Task: estimate the r2SCAN result for SrMg5Zn2 (Immm).
Answer: mean Bader basin volume (Sr) 22.5 Å³, mean Bader basin volume (Mg) 13.6 Å³ and mean Bader basin volume (Zn) 50.0 Å³

Q: What does r²SCAN+U give for Mg2MnMoO6 (P1)?
A: The mean Bader basin volume (Mg) is 4.7 Å³, the mean Bader basin volume (Mn) is 8.2 Å³, the mean Bader basin volume (Mo) is 9.4 Å³ and the mean Bader basin volume (O) is 13.0 Å³.

Task: estimate the r²SCAN+U+rVV10 result for kambaldaite (NaNi4(CO3)3(OH)3·3H2O).
Answer: mean Bader basin volume (Na) 7.7 Å³, mean Bader basin volume (Ni) 8.9 Å³, mean Bader basin volume (H) 1.9 Å³, mean Bader basin volume (C) 3.4 Å³ and mean Bader basin volume (O) 13.7 Å³

Q: What does r²SCAN+rVV10 give for C7H10Al3FNO12P3 (P-1)?
A: The mean Bader basin volume (F) is 12.3 Å³.

Task: estimate the r2SCAN result for La2MgNi3Sb4 (P-4m2).
Answer: mean Bader basin volume (La) 23.1 Å³, mean Bader basin volume (Mg) 6.3 Å³, mean Bader basin volume (Ni) 16.3 Å³ and mean Bader basin volume (Sb) 28.7 Å³

Task: estimate the r2SCAN result for TiV6Al2 (C2/m).
Answer: mean Bader basin volume (Ti) 11.7 Å³, mean Bader basin volume (V) 14.5 Å³ and mean Bader basin volume (Al) 16.1 Å³

Task: estimate the r²SCAN+rVV10 result for cubic cesium tin iodide (Pm-3m).
Answer: mean Bader basin volume (Cs) 46.1 Å³, mean Bader basin volume (Sn) 23.4 Å³ and mean Bader basin volume (I) 53.8 Å³

Q: What does r2SCAN give for CaAu12 (I4/mmm)?
A: The mean Bader basin volume (Ca) is 14.4 Å³ and the mean Bader basin volume (Au) is 19.6 Å³.